DFT results

With HSE06 + spin-orbit coupling, we obtain for holes in orthorhombic ZnSe₂O₅ (space group Pbcn) a (PF/τ)_max (300 K) of 6.3 ×10¹⁰ W/(m K² s), a (PF/τ)_max (600 K) of 16 ×10¹⁰ W/(m K² s) and a (PF/τ)_max (900 K) of 24 ×10¹⁰ W/(m K² s).
With r²SCAN + spin-orbit coupling, we obtain for electrons in monoclinic InB₅O₈(OH)₂ (space group C2) a (PF/τ)_max (300 K) of 3.7 ×10¹⁰ W/(m K² s), a (PF/τ)_max (600 K) of 6.5 ×10¹⁰ W/(m K² s) and a (PF/τ)_max (900 K) of 6.7 ×10¹⁰ W/(m K² s).
With HSE06 + spin-orbit coupling, we obtain for holes in tetragonal AgBiMo₂O₈ (space group I-4m2) a (PF/τ)_max (300 K) of 8.3 ×10¹⁰ W/(m K² s), a (PF/τ)_max (600 K) of 9.6 ×10¹⁰ W/(m K² s) and a (PF/τ)_max (900 K) of 8.2 ×10¹⁰ W/(m K² s).
With HSE06 + spin-orbit coupling, we obtain for holes in monoclinic CaMo₂O₇ (space group P2₁) (remark: The holes are so heavy that they may hop rather than move in bands, which the calculation assumes) a (PF/τ)_max (300 K) of 1.4 ×10¹⁰ W/(m K² s), a (PF/τ)_max (600 K) of 1.5 ×10¹⁰ W/(m K² s) and a (PF/τ)_max (900 K) of 1.7 ×10¹⁰ W/(m K² s).
With HSE06 + spin-orbit coupling, we obtain for electrons in BaGeTeO6 (space group P-31c) a (PF/τ)_max (300 K) of 2.8 ×10¹⁰ W/(m K² s), a (PF/τ)_max (600 K) of 8.1 ×10¹⁰ W/(m K² s) and a (PF/τ)_max (900 K) of 14 ×10¹⁰ W/(m K² s).
Calculations on electrons in Ruddlesden-Popper SrSm₂Al₂O₇ with hybrid DFT (HSE06) yield a (PF/τ)_max (300 K) of 3.1 ×10¹⁰ W/(m K² s), a (PF/τ)_max (600 K) of 8.0 ×10¹⁰ W/(m K² s) and a (PF/τ)_max (900 K) of 13 ×10¹⁰ W/(m K² s).
Calculations on holes in orthorhombic DyMoB₄ (space group Pbam) with r²SCAN + spin-orbit coupling (remark: The undoped crystal's own electrons and holes change the coefficient by 10 μV/K or more up to 10¹⁸ per cm³ at 300 K, up to 10¹⁹ at 600 K and up to 10²⁰ at 900 K, and the second set's often at heavier doping and lower temperature too. Those values, of which some even have their sign reversed, hang on the gap, and on giving electrons and holes the same relaxation time. r2SCAN usually makes a gap too narrow. In the DFT code and without spin-orbit coupling, HSE06 gives these bands a gap of 0.49 eV) yield a (PF/τ)_max (300 K) of 17 ×10¹⁰ W/(m K² s), a (PF/τ)_max (600 K) of 29 ×10¹⁰ W/(m K² s) and a (PF/τ)_max (900 K) of 39 ×10¹⁰ W/(m K² s).
Calculations on electrons in B20 CoSi (space group P213) with r²SCAN + spin-orbit coupling (remark: The undoped crystal's own electrons and holes change the coefficient by 10 μV/K or more up to 10²⁰ per cm³ at 300 K, up to 10²¹ at 600 K and up to 10²¹ at 900 K, and the second set's often at heavier doping and lower temperature too. Those values, of which some even have their sign reversed, hang on the overlap, and on giving electrons and holes the same relaxation time. HSE06 gives these bands no gap) yield a (PF/τ)_max (300 K) of 5.8 ×10¹⁰ W/(m K² s), a (PF/τ)_max (600 K) of 15 ×10¹⁰ W/(m K² s) and a (PF/τ)_max (900 K) of 22 ×10¹⁰ W/(m K² s).